At the r2SCAN on HSE06 geometries level, a defect pair of aluminum substituting for gallium and calcium substituting for gallium (Al$_\text{Ga}$–Ca$_\text{Ga}$) in monoclinic gallium oxide (charge +1, spin 1, on the Ga site with 6 O at a mean 2.00 Å and the Ga site with 6 O at a mean 2.00 Å, about C1 symmetry, nucleus: Ca with 6 O at 2.12 to 2.31 Å, part of the defect, 2.31 Å from the atom with the most spin) shows a local spin population from Voronoi analysis of -0.006 electrons. According to HSE06, Si on C's site near the interface of nitrided SiO2 on the polar faces of 4H-SiC (3.1 Å into the 4H-SiC from interface 2, the C face, (000-1), of 4H-SiC against nitrided SiO2, at a site bonded to 4 Si) (remark: one site in one model; a metastable level; includes a wider rearrangement of the stack; not converged with the cell's size; this method missed its lab check) has a vertical charge transition level (charge +4 to +3) above the valence-band maximum of 4H-SiC of 0.82 eV, a relaxation energy after the vertical transition from charge +4 to +3 of 0.53 eV, a vertical charge transition level (charge +3 to +4) above the valence-band maximum of 4H-SiC of -0.22 eV, a relaxation energy after the vertical transition from charge +3 to +4 of 0.51 eV and a mass-weighted displacement ΔQ between charge states +4 and +3 of 1.7 amu^½ Å. According to PBEsol, the band of the symmetric N-H stretch of NH2 bonded to Hf and N (one mode per cell) at the reacting site after the step N-HfCl3* + N2H4 → N-HfCl2(NHNH2)* + HCl (earlier: HfCl4 binds at N-H and loses Cl as HCl) on β-Si$_{3}$N$_{4}$(0001) with 6.0 NH$_{2}$/nm² and 6.0 NH/nm² (in-plane cell area of 1.5 nm²) (remark: such values missed their lab check in r2SCAN+rVV10; the product may have lower forms) has an ω$_{harm}$ of 3297 1/cm. According to PBEsol, the band of the antisymmetric deformation of CH3 bonded to Si (4 modes per cell) at the reacting site after the step O-H* + SiMe3(OMe) → O-SiMe2(OMe)* + CH4 on low-cristobalite SiO$_{2}$(101) (single-silanol coverage: 4.9 nm⁻²) (in-plane cell area of 1.6 nm²) (remark: not checked against measurements; the product may have lower forms) has a surface-normal component of the infrared intensity per cell of 7.1 km/mol. According to harmonic transition-state theory on RPBE//rev-vdW-DF2, the ligand-dissociation step Mo(cyclo[C(CH$_{2}$)CHCHCHCHCH])* ⟶ Mo* + cyclo[C(CH$_{2}$)CHCHCHCHCH]* at the Mo(110) surface (remark: an adsorbate's ring lies on the surface, and has nearly left its metal) has a base-10 logarithm of the forward reaction rate constant in s⁻¹ at 200 °C of 6.3, a base-10 logarithm of the forward reaction rate constant in s⁻¹ at 300 °C of 7.5 and a base-10 logarithm of the forward reaction rate constant in s⁻¹ at 400 °C of 8.3. According to r2SCAN, Cu on Ti's site in tetragonal SrTiO3 in I4/mcm (net spin 1 μB at charge +2 and 0 μB at charge +1) (remark: depends on the cell's size; the host itself traps this carrier about as well; may include a distortion of the host itself; this method missed its lab check) has a charge-state transition level (2+/+) referenced to the VBM of 0.08 eV and a charge-state transition level (2+/+) under the CBM of 2.23 eV. According to ωB97M-V/SMD//B3LYP-D4, the first reaction intermediate formed when HF breaks the Si-O bond of Si(OH)$_{3}$-OSi(OH)$_{3}$ (a model cluster for SiO$_{2}$) in water (2 further explicit waters, etchant at 1 mol/L, associative path; at this point: adduct) has a Wiberg bond order between the central Si and the leaving O of 0.56, a net atomic charge of the silicon centre from intrinsic atomic orbitals of 1.93 e, an IAO atomic charge on the departing O atom of -1.04 e and a Wiberg bond order (WBO) of the new silicon–fluorine bond of 0.48. According to r2SCAN, O vacancy with added H near the amorphous ZrO$_{2}$/amorphous SiO$_{2}$ interface (0.3 Å into the a-ZrO$_{2}$ from interface 1) (remark: one site in one model; a metastable level in HSE06; the glass itself may hold the carrier; the passivant doesn't stay bonded at the defect; includes a wider rearrangement of the stack; the same calculation in HSE06 missed its lab check) has a +3/+2 trap level above the valence band edge of amorphous ZrO$_{2}$ of 3.78 eV and a +2/+1 trap level above the valence band edge of amorphous ZrO$_{2}$ of 0.10 eV. At the r2SCAN level, a Zn atom (bonded to 5 O; 3.84 Å from the defect) at interstitial H (charge -1; as H on metal; nearest metals Zn at 1.7 Å, In at 2.0 Å, Zn at 2.8 Å, In at 3.3 Å and Zn at 3.4 Å) in amorphous InGaZnO_x (In/Ga/Zn molar ratio 1/1/4) (remark: such values missed their lab check; a learned potential made the glass; usually not the lowest form at this charge) shows a C_Q(⁶⁷Zn) of -18.4 MHz and an EFG tensor asymmetry of 0.62. At the HSE06 level, Si on Hf's site next to Si on Hf's site in monoclinic HfO2 in P21/c (net spin 0 μB at charge -2 and 1 μB at charge -3, in a metastable form at charge -2) (remark: one charge is never the lowest (negative U); the pair isn't bound at some charges) shows a mass-weighted displacement ΔQ between charge states -2 and -3 of 5.79 amu^½ Å and a maximum displacement of any atom between the q = -2 and q = -3 geometries of 0.60 angstrom. According to PBEsol ΔSCF on r2SCAN geometries, osmium substituting for zirconium (Os$_\text{Zr}$) in monoclinic zirconia (charge -2, atom: Zr with 7 O at 2.03 to 2.45 Å and 1 Os at 2.79 Å, 2.8 Å from the defect) (remark: such values missed their lab check, which had only other elements) has a change in zirconium 3d binding energy from its perfect-crystal value of -1.07 eV. According to harmonic transition-state theory on RPBE//rev-vdW-DF2, the reaction ScCp3* → ScCp2* + (Cp)* on Al/Sc-terminated Al3Sc(111) precovered with 10.3 Sc per nm² (in-plane cell area 2.03 nm²) (remark: the program warned about an electronic state; only an estimate, as no saddle converged; may be too fast, as any rise to the separated fragments isn't counted) has a log10 of the reaction probability per gas-surface collision at 300 °C of 0.0. At the r2SCAN with semicore states level, an O atom (bonded to 2 In and 2 Ga at 1.86 to 2.23 Å) in amorphous In-Ga-Zn oxide (In:Ga:Zn = 2:3:1) (defect-free, quenched sample 4) (remark: such values missed their lab check; a learned potential made the glass; the sign means little, as η is near 1) shows a ¹⁷O C_Q of 2.47 MHz. According to r2SCAN, lithium diffusion via vacancies in trigonal divanadium nitride (V$_{2}$N) in P-31m (on the V sublattice, in a pair with one V vacancy) (remark: a structure wasn't relaxed in its final electronic state) has a net Bader charge of the Li atom in the transition state of 0.83 e, a Li magnetic moment at the saddle point of 0.01 Bohr magnetons, a relaxation volume at the saddle point of -2.3 Å3, a shortest Li-N interatomic distance at the saddle point of 1.90 angstrom and a shortest Li-V interatomic distance at the saddle point of 2.36 angstrom. At the RPBE//r2SCAN+rVV10 level, the reaction F(g) → F(surface) on initially bare Rh(111), after adsorbing 4.0 F per nm² (0.75 nm² cell) (remark: r2SCAN+rVV10 missed its lab check; r2SCAN+rVV10's magnetism here may be an artefact) shows a coverage-averaged reaction energy, 0 → this coverage of -3.20 eV. According to PW6B95-D3(BJ)//ωB97X-D3(BJ), gaseous Co(EtCp)2 has an energy of the quartet relative to the doublet of 22.4 kJ/mol. According to binary-encounter-Bethe (BEB) theory on G0W0 levels//ωB97X-D3(BJ), gaseous TiO(OH)2 (name: dihydroxooxotitanium) (remark: not checked against measurements) has a peak value of the total electron ionisation cross-section Q$_{ion}$ of 9.36 Å² and an E(σ$_{max}$) for electron-impact ionization of 92 eV. At the r2SCAN with semicore states level, an O atom (bonded to 2 In and 2 Zn at 1.98 to 2.37 Å) in a-In-Zn-O (cation ratio In:Zn = 1:3) (quenched sample no. 6, free of defects) (remark: such values missed their lab check; a learned potential made the glass) shows a ¹⁷O C_Q of -2.39 MHz. At the r2SCAN+rVV10//rev-vdW-DF2 level, the reaction Mo(C$_{6}$H$_{6}$)$_{2}$(g) + 4 SiH$_{3}$Cl(g) → MoSi$_{2}$(s) + 2 C$_{6}$H$_{6}$(g) + 2 SiCl$_{2}$(g) + 6 H$_{2}$(g), per Mo(C$_{6}$H$_{6}$)$_{2}$ consumed (remark: this method missed its lab check, putting depositions too far uphill) shows an electronic energy change of the reaction, ΔE of 0.04 eV. According to optB88-vdW on rev-vdW-DF2 geometries, an ordered monolayer of the thiol C4H10S (R-SH → RS* + ½ H2, R = butyl) on bare Al(111) (4.84 molecules per nm², 1 per cell) (remark: not checked against measurements; noisy by about 0.05 eV) has a work function of the bare surface of 4.26 eV. According to rev-vdW-DF2, adsorbed BH$_{3}$ on Ir(111) with preadsorbed Cl at 7.8 atoms/nm² (in-plane cell area 1.03 nm²) (remark: the layer rearranges into a higher form than its reference, and a lower one may exist; the search may have missed a lower arrangement of the layer) has a d$_{min}$(B–Ir), adsorbate B to surface Ir of 2.16 angstrom, a d$_{min}$(H–Ir), adsorbate H to surface Ir of 1.66 angstrom and a d$_{max}$(B-H) within the adsorbate of 1.52 angstrom. At the HSE06 at r2SCAN's lattice level, a defect pair of carbon substituting for arsenic and the arsenic vacancy (C$_\text{As}$–V$_\text{As}$) in zinc-blende gallium arsenide (charge 0, C1 symmetry, local vibrational mode: the 2nd highest of 3) shows a harmonic frequency calculated in the 64-atom host supercell with one k-point of 579 1/cm. According to binary-encounter-Bethe (BEB) theory on G0W0 levels//ωB97X-D3(BJ), gaseous IrF3Cl (name: chlorotrifluoroiridium) (remark: not checked against measurements) has an electron-impact total ionization cross section (TICS) at 12 eV of 0.00275 Å², an electron-impact total ionization cross section (TICS) at 15 eV of 0.576 Å², an electron-impact total ionization cross section (TICS) at 20 eV of 2.67 Å², an electron-impact total ionization cross section (TICS) at 30 eV of 6.31 Å², an electron-impact total ionization cross section (TICS) at 50 eV of 9.88 Å² and an electron-impact total ionization cross section (TICS) at 70 eV of 11.1 Å². According to PBEsol (partly with r2SCAN force constants) + T-matrix, chlorine substituting for nitrogen (Cl$_\text{N}$) in wurtzite aluminum nitride (charge state +2) (remark: not checked against measurements; the defect's scattering is probably a little low; a charged defect's resonance can depend on the cell's size) has a lowest phonon resonance frequency (sharp or broad resonance) in the scattering phase shifts of 4.9 THz. According to HSE06 ΔSCF on r2SCAN geometries, an O atom (neighbours Ga at 1.83 Å (which has 5 O), Ga at 1.93 Å (6 O), Zn at 2.10 Å (4 O), Ga at 2.12 Å (5 O); 3.88 Å from the defect) at an O vacancy (charge +2; the missing O was bonded to 1 In, 1 Ga and 1 Zn; nearest metals Zn at 2.2 Å, In at 2.4 Å, Ga at 2.7 Å, Ga at 3.2 Å and Ga at 3.8 Å) in amorphous InGaZnO_x (In/Ga/Zn molar ratio 1/4/1) (remark: not checked against measurements; a learned potential made the glass; without the cell's charged background, about 0.2 eV higher per unit of positive charge) has an O 1s core-level shift (CLS) from the mean O binding energy in the pristine film of 0.70 eV. At the RPBE on rescaled r2SCAN geometries level, a self-supporting film (orientation (100), thickness 1.76 nm) of cubic triniobium aluminide (Nb$_{3}$Al) in Pm-3n (transport at 300 K along the in-plane <100> axis of higher resistivity, slab of 13 atomic layers ending in Al/Nb planes on both sides) (remark: not checked against measurements; functionals differ widely on its moments) shows a ballistic-limit G/W of 9.54 G₀/nm, a specific ballistic conductance G$_{b}$/A of 0.418 ×10¹⁵ S/m², a ballistic G/A as a fraction of the bulk value of 0.435 and a σ/σ$_{bulk}$ in the constant relaxation time approximation with τ = τ$_{bulk}$ of 0.265. At the r2SCAN level, Mg replacing W at the (211) twin in C11b-structured WSi$_{2}$ (on the W site under the strongest compression, 1 solute/0.85 nm²) (remark: not checked against measurements) shows an impurity segregation energy with respect to a substitutional lattice site in bulk WSi$_{2}$ (negative if bound) of -0.51 eV. According to r2SCAN+rVV10, one Ne atom in amorphous Y2Si2O7 (at one cell's bottleneck, in a ring of 2 Y, 2 Si and 4 O atoms, centred 1.51 Å from the nearest atom of the undisturbed glass, closest contact Ne to O 2.22 Å, at the transition state) (remark: a learned potential made the glass; bonds of the glass change) has a highest harmonic frequency from the guest-only partial Hessian of 430 1/cm and a 2nd highest harmonic frequency of the guest (host atoms fixed) of 260 1/cm. According to rev-vdW-DF2, the surface reaction CH$_{2}$N(ads) → HCN(ads) + H(ads) on ScSi(010) with mixed Sc/Si termination (c < a < b) (remark: this method missed its lab check) has an E$_{TS}$ − E$_{IS}$, with the adsorbed reactant as initial state of 0.78 eV. According to DD-r2SCAN, the magnesium vacancy (V$_\text{Mg}$) in cubic magnesium oxide (MgO) in Fm-3m (M$_{tot}$ = 3 μ_B at q = +1, M$_{tot}$ = 2 μ_B at q = 0) (remark: the carrier changes its orbital on the way; such barriers missed their lab check, and real ones can be far lower) has a nonradiative hole capture barrier in the Marcus approximation, charge state 0 before capture of 0.00 eV. According to r2SCAN, a Si dangling bond back-bonded to three Si atoms near the HfO$_{2}$/Si(001) interface (0.7 Å into the Si from interface 2, the lower (001) face of Si against HfO2, total charge 0, reaction: Si-H + NH3 → Si-NH2 + H2) (remark: one path at one site in one model; an end point may not be fully relaxed; more than one step, with one saddle converged; the products have a lower arrangement; only H's modes are counted; not checked against measurements) has a ZPE(TS) − ZPE(initial state), H isotope of -0.061 eV, a ΔZPE of the forward barrier for D of -0.043 eV, a change in reverse barrier height due to zero-point energy, H case of 0.081 eV, a zero-point shift of the backward barrier, ²H of 0.057 eV, a change in reaction energy due to zero-point energy, for hydrogen of -0.142 eV and a difference in zero-point energy between products and reactants, with deuterium of -0.101 eV. According to RPBE on r2SCAN geometries, one impact of a neutral 25 eV Ar atom on Cl-saturated (2×1) dimer surface of Si(100), one Cl per dimer atom, after 6.8 nm⁻² of Cl→F exchange (perpendicular incidence, path 1.31 Å from one Si lying 2.5 Å below the top and 0.63 Å from a second Si lying 3.8 Å below the top, slab temperature 0 K) (remark: not checked against measurements; not converged with the k-mesh; one trajectory, not a mean) has an irreversible energy change: relaxed slab with the Ar and all ejecta at rest, over the untouched slab and the free projectile of 7.71 eV.